Simulation summary

beta-Ga<sub>2</sub>O<sub>3</sub> in C2/m, no. 12, substitutional vanadium impurity at the gallium site, Ga site with O coordination number 4 and average bond distance 1.84 Å, supercell moment 0 μB for charge +2, 1 μB for charge +1, metastable atomic arrangement for charge +1 by DFT-r2SCAN (remark: this method missed its lab check) → trap level E<sub>t</sub> − E<sub>v</sub> (1+/2+) 1.47 eV, trap depth E<sub>c</sub> − E<sub>t</sub> (1+/2+) 1.55 eV
cubic Y2O3 in Ia-3, Sc on Y's site, on the Y site with 6 O neighbours at a mean 2.28 Å, net spin 1 μB at charge +1 and 0 μB at charge 0 by HISS (remark: the host itself traps this carrier about as well; this method missed its lab check) → trap level E<sub>t</sub> − E<sub>v</sub> (0/1+) 0.76 eV, trap depth E<sub>c</sub> − E<sub>t</sub> (0/1+) 5.66 eV
Si, complex of a substitutional sulfur dopant and a substitutional gold dopant, minimum-energy configuration at every charge state by DFT-HSE06 → trap level E<sub>t</sub> − E<sub>v</sub> (1-/0) 0.99 eV, d(E<sub>T</sub> − E<sub>V</sub>)/dp, 0/-1 level -5 meV/GPa, rate of change with pressure of E<sub>C</sub> − E<sub>T</sub> for the (0/-1) level -13 meV/GPa
InP, substitutional palladium impurity at the indium site, spin magnetic moments of 2 and 1 μB in charge states -1 and -2, respectively by DFT-r2SCAN (remark: the spin is unsure; one charge would lose its carrier to a band; this method missed its lab check) → trap level E<sub>t</sub> − E<sub>v</sub> (2-/1-) 1.04 eV, trap depth E<sub>c</sub> − E<sub>t</sub> (2-/1-) -0.01 eV
InAlP<sub>2</sub> in P-4m2, no. 115, substitutional magnesium impurity at the aluminum site by DFT-HSE06 (remark: may be too deep; not checked against measurements) → trap level E<sub>t</sub> − E<sub>v</sub> (1-/0) 0.16 eV, trap depth E<sub>c</sub> − E<sub>t</sub> (1-/0) 2.10 eV
single Ti-for-W substitution in a freestanding 2H-WS<sub>2</sub> monolayer strained in plane to ε<sub>xx</sub> = ε<sub>yy</sub> = +2% by r2SCAN+rVV10 (remark: such values missed their lab check) → trap level E<sub>t</sub> − E<sub>v</sub> (2-/1-) 1.67 eV, trap depth E<sub>c</sub> − E<sub>t</sub> (2-/1-) -0.20 eV, vacuum-referenced (-1/-2) charge transition level -4.14 eV
HfSiO<sub>4</sub> in I4<sub>1</sub>/amd, no. 141, complex of a substitutional nitrogen impurity at the oxygen site and a substitutional fluorine impurity at the oxygen site, minimum-energy configuration at every charge state by DD-r2SCAN (remark: the pair may not be bound; its two charges lie on unlike sites or axes; not checked against measurements) → trap level E<sub>t</sub> − E<sub>v</sub> (1+/2+) 1.49 eV, d(E<sub>T</sub> − E<sub>V</sub>)/dp, +2/+1 level 3 meV/GPa, rate of change with pressure of E<sub>C</sub> − E<sub>T</sub> for the (+2/+1) level 21 meV/GPa
InGaZnO4 in P2/m, Hf on In's site next to a vacancy of Ga, with its cations ordered, on the In site with 6 O neighbours at a mean 2.19 Å, net spin 3 μB at charge +3 and 2 μB at charge +2 by DFT-HSE06 (remark: the same atoms are lower as another defect; the spin is unsure) → trap level E<sub>t</sub> − E<sub>v</sub> (2+/3+) 0.48 eV, trap depth E<sub>c</sub> − E<sub>t</sub> (2+/3+) 2.54 eV